DFT results

Within HSE06 on r2SCAN geometries, an O atom (bonded to 2 In, 1 Ga and 1 Zn; 3.63 Å from the defect) at interstitial H (charge -1; as a hydroxyl; nearest metals Ga at 2.4 Å, Zn at 2.6 Å, Ga at 2.6 Å, In at 2.7 Å and In at 2.9 Å) in amorphous InGaZnO4 (cooled at 3 K/ps) (remark: such values missed their lab check; a learned potential made the glass; metals trap two of the electrons, and in HSE06 such forms are almost never as stable as charge +1; includes a lasting rearrangement of the glass) is found to have a quadrupole coupling C_Q of ¹⁷O of -2.82 MHz.

The band of the torsion of CH3 bonded to N (one mode per cell) at the reacting site after the step Hf(NEtMe)4 → Hf(NEtMe)3* + NEtMe* on bare α-quartz SiO2(0001), closed by siloxane bridges (cell area 1.4 nm²) was studied in r2SCAN+rVV10 (remark: the product may have lower forms; less sure, as it couples to atoms that were held), where its share of the named motion in the band equals 74 %.

Within HISS, the point defect Ir(Hf) in monoclinic HfO2 (total magnetic moment 1 μB for q = -2 and 0 μB for q = -3) (remark: one charge is never the lowest (negative U); this method missed its lab check) is found to have a transition level above valence band (-2/-3) of 4.96 eV and a transition level below conduction band (-2/-3) of 1.62 eV.

A C atom (bonded to 2 H and 2 C) of intact adsorbed EtCOOH on pristine Ru(0001) (surface concentration Γ = 0.99 nm⁻²) was studied in PBEsol ΔSCF on r2SCAN+rVV10 geometries (remark: its lab check passed, but had no case like this; the hole is probably overscreened in this small cell; a charge-transfer final state, so the main line may lie higher), where its core-level C 1s binding energy (from the Fermi level, calibrated to one measured line) equals 285.77 eV.

The reaction Be (adatom) + Ga (top layer) → Be (top layer) + Ga (adatom) (an adatom's exchange into the top layer) on clean GaP(110) surface (1.25 nm² surface cell) was studied in transition-state theory on RPBE//r2SCAN+rVV10 (remark: not checked against measurements), where its log10 of the rate constant of crossing the barrier in s⁻¹ (from an intermediate, 400 °C) equals 8.1, its log10 of the rate constant of crossing the barrier in s⁻¹ (from an intermediate, 550 °C) equals 9.0 and its log10 of the rate constant of crossing the barrier in s⁻¹ (from an intermediate, 700 °C) equals 9.6.

Within RPA@PBEsol//r2SCAN+rVV10, HNMe2 adsorbed on Si(100)-(2×1), with one Cl on each dimer atom (intact molecule, surface coverage 0.85 nm^-2) (remark: not checked against measurements) is found to have an adsorption energy (negative if bound) of -0.20 eV.

The reaction SiH3Cl(g) → SiH3* + Cl* (dissociative adsorption; SiH3 goes to the C atom and Cl to the Si atom) at an atom of a step's edge and a top atom bonded to it (bare C and bare Si) on otherwise hydrogen-terminated 4H-SiC(0001) surface with steps one bilayer high (2.62 nm² surface cell) was studied in HSE06-D3(BJ)//r2SCAN+rVV10 (remark: not checked against measurements), where its adsorption energy before reaction (negative if bound) equals -0.90 eV and its reaction energy (from the separated reactants to the product) equals -3.08 eV.